Calculated properties

TaRuAu (I4mm), (110) surface plane, film 9.3 angstroms in thickness / LAK (remark: doubtful: it includes the strain energy of another functional's geometry) / surface energy: 1.7 J/m²
KPbBi (P6_3mc), (11-20) surface plane, film 9.3 angstroms in thickness / PET-OMAD-S (machine-learned potential) / surface energy: 0.3 J/m²
Nb2CSb (R-3m), (11-20) surface, 9.8 Å film / HSE12s (remark: doubtful: it includes the strain energy of another functional's geometry) / surface energy: 2.1 J/m²
NaAlPo2 (I4/mcm), (101) surface, 10.7 Å film / PET-MAD-S 1.6+D3(BJ) (machine-learned potential) / surface energy: 0.5 J/m²
ordered Mg0.5Cd0.5S (P-4m2), (100) surface plane, film 18.3 angstroms in thickness / r²SCAN / surface energy: 0.6 J/m²
Zr2Pd4ZnAl (P-3m1), (10-10) surface plane, film 11.1 angstroms in thickness / HSE06 (remark: doubtful: it includes the strain energy of another functional's geometry) / surface energy: 2.0 J/m²
UGe3 (Pm-3m), (111) surface, 4.8 Å film / r²SCAN / surface energy: 1.3 J/m²
Cd3HgO4 (Pmn21), (010) surface, 12.7 Å film / HSE06 (remark: doubtful: it includes the strain energy of another functional's geometry) / surface energy: 0.7 J/m²
Fe2Sb3 (R-3c), (10-11) surface plane, film 7.8 angstroms in thickness / HSE06 (remark: doubtful: it includes the strain energy of another functional's geometry) / surface energy: 0.4 J/m²
LaPtPdGa2 (P4/nmm), (100) surface plane, film 6.5 angstroms in thickness / HSE06 (remark: doubtful: it includes the strain energy of another functional's geometry) / surface energy: 1.2 J/m²
wurtzite CdO (P63mc), (11-20) surface, 5.4 Å film / PBEsol+D3 / surface energy: 1.2 J/m² [expt.: CdO (Fm-3m): mean surface energy 0.5 J/m² (rough surface enthalpy from heat of dissolution of powder, heat of solution calorimetry)]
ZrAg2In (P4mm), (110) surface plane, film 6.8 angstroms in thickness / GGA-PBEsol / surface energy: 1.2 J/m²
CoNi2Al4 (R-3m), (0001) surface plane, film 19.4 angstroms in thickness / GGA-PBEsol / surface energy: 1.8 J/m²
BeZnS2 (Cm), (010) surface plane, film 9.0 angstroms in thickness / HISS (remark: doubtful: it includes the strain energy of another functional's geometry) / surface energy: 0.5 J/m²
Pt2PdTe6 (P-31m), (10-10) surface plane, film 12.1 angstroms in thickness / TM (remark: doubtful: it includes the strain energy of another functional's geometry) / surface energy: 0.9 J/m²
ScGaAl2O6 (P-3m1), (10-10) surface plane, film 5.4 angstroms in thickness / PET-MAD-S 1.6 (machine-learned potential) / surface energy: 1.2 J/m²